## YCuIn(10$\bar{1}$0) (P$\bar{6}$2m), 12.9 Å thick film
r2SCAN results
surface energy: 1.5 J/m2

## Ta$_{5}$Nb$_{2}$Co$_{6}$(10$\bar{1}$1) (R$\bar{3}$m), 4.2 Å thick film
HSE06 results
remark: doubtful: it includes the strain energy of another functional's geometry
surface energy: 2.3 J/m2

## Zr$_{4}$NiP(101) (P4/mcc), 8.1 Å thick film
GAM results
remark: doubtful: it includes the strain energy of another functional's geometry
surface energy: 2.0 J/m2

## SrNiAgGe(100) (P4/nmm), 7.9 Å thick film
r2SCAN results
remark: doubtful: it includes the strain energy of another functional's geometry
surface energy: 0.8 J/m2

## AuCu$_{2}$InSn$_{4}$(10$\bar{1}$0) (P$\bar{3}$m1), 11.3 Å thick film
HSE06 results
remark: doubtful: it includes the strain energy of another functional's geometry
surface energy: 0.6 J/m2

## LiScF4 (I41/a), (001) surface, 7.5 Å film
r2SCAN+rVV10 results
surface energy: 0.7 J/m2

## TiWMoAl (F-43m), (110) surface, 4.4 Å film
SOGGA results
remark: doubtful: it includes the strain energy of another functional's geometry
surface energy: 2.5 J/m2

## Pb$_{4}$SnSeTe$_{4}$(110) (I4mm), 12.7 Å thick film
HSE06 results
surface energy: 0.1 J/m2

## Pb$_{3}$Sn$_{2}$SSe$_{4}$(100) (I4/mmm), 4.2 Å thick film
HSEsol results
remark: doubtful: it includes the strain energy of another functional's geometry
surface energy: 0.2 J/m2

## Ti$_{2}$TaC$_{2}$N(10$\bar{1}$0) (P$\bar{3}$m1), 8.0 Å thick film
WC results
remark: doubtful: it includes the strain energy of another functional's geometry
surface energy: 3.8 J/m2

## Ga$_{2}$AlAsSe$_{3}$(010) (Cm), 5.8 Å thick film
HSE06 results
remark: doubtful: the cell's symmetry or starting geometry may have kept it from a lower structure
surface energy: 0.5 J/m2

## ordered ZrIn$_{0.5}$Al$_{0.5}$(100) (I4/mmm), 8.6 Å thick film
HSE06 results
remark: doubtful: it includes the strain energy of another functional's geometry
surface energy: 1.5 J/m2

## VCr$_{8}$(100) (I4/mmm), 8.5 Å thick film
MACE-MPA-0 (machine-learned potential) results
surface energy: 3.6 J/m2

## Mg$_{2}$CdZnS$_{4}$(010) (Cm), 8.0 Å thick film
PET-OMAD-S (machine-learned potential) results
surface energy: 0.5 J/m2

## Ir2CoGe4 (C2/m), (001) surface, 11.1 Å film
PBEsol results
surface energy: 1.5 J/m2

## Ba$_{3}$AuAg$_{3}$(100) (C2/m), 11.2 Å thick film
r2SCAN results
surface energy: 0.5 J/m2

## CaLa$_{2}$Cu$_{3}$(110) (P4/mmm), 10.0 Å thick film
HSE06 results
remark: doubtful: it includes the strain energy of another functional's geometry
surface energy: 0.7 J/m2

## PtSbAs(001) (P2$_{1}$/c), 12.5 Å thick film
r2SCAN+SOC results
remark: doubtful: it includes the strain energy of another functional's geometry
surface energy: 0.8 J/m2

## ordered Mg$_{0.25}$Zn$_{0.75}$O(100) (I4/mmm), 10.6 Å thick film
r2SCAN+D4 results
surface energy: 1.1 J/m2

## VMoTaO$_{6}$(001) (P$\bar{4}$2$_{1}$m), 17.1 Å thick film
WC results
remark: doubtful: it includes the strain energy of another functional's geometry
surface energy: 2.4 J/m2

## tantalum metal(0001) (P6$_{3}$/mmc), 13.7 Å thick film
r2SCAN results
surface energy: 3.6 J/m2
observed: Ta (bcc, Im-3m): mean surface energy 2.8 J/m²

## In$_{2}$GaAsSb$_{2}$(100) (I$\bar{4}$m2), 11.0 Å thick film
mBEEF results
remark: doubtful: it includes the strain energy of another functional's geometry
surface energy: 0.5 J/m2

## Ag$_{2}$GeTe$_{3}$(110) (Cmc2$_{1}$), 6.6 Å thick film
PET-OMat-S+D3(BJ) (machine-learned potential) results
surface energy: 0.4 J/m2

## LaPd$_{2}$Ga(11$\bar{2}$0) (R$\bar{3}$m), 4.4 Å thick film
HSE06 results
remark: doubtful: it includes the strain energy of another functional's geometry
surface energy: 1.1 J/m2

## Ag$_{2}$PdSnF$_{8}$(110) (P$\bar{1}$), 3.7 Å thick film
PBEsol results
surface energy: 0.1 J/m2

## HfNi$_{2}$Si$_{2}$(100) (I4/mmm), 7.4 Å thick film
PBEsol results
surface energy: 2.5 J/m2

## Ti$_{2}$TaNbC$_{3}$(11$\bar{2}$0) (R3m), 6.2 Å thick film
PET-OMat-S (machine-learned potential) results
surface energy: 2.9 J/m2

## CrGeO$_{4}$(100) (I4$_{1}$md), 9.3 Å thick film
PET-OMat-S (machine-learned potential) results
surface energy: 0.7 J/m2

## Sr$_{2}$NiGe$_{2}$(010) (C2/m), 4.3 Å thick film
r2SCAN+SOC results
remark: doubtful: it includes the strain energy of another functional's geometry
surface energy: 0.7 J/m2

## NbW$_{2}$Mo$_{4}$(100) (Fmmm), 4.7 Å thick film
HSE06 results
remark: doubtful: it includes the strain energy of another functional's geometry
surface energy: 3.7 J/m2

## Al$_{5}$P$_{2}$As$_{2}$Sb(11$\bar{2}$0) (R3m), 4.0 Å thick film
LDA results
remark: doubtful: it includes the strain energy of another functional's geometry
surface energy: 0.7 J/m2

## Ag2SiTe3 (Imm2), (010) surface, 19.4 Å film
r2SCAN results
surface energy: 0.2 J/m2